First-principles data

We ran DFT (LDA) on CoNiAl2 (P4/mmm) (remark: doubtful: it includes the strain energy of another functional's geometry) and found that its formation energy is -0.65 eV atom⁻¹.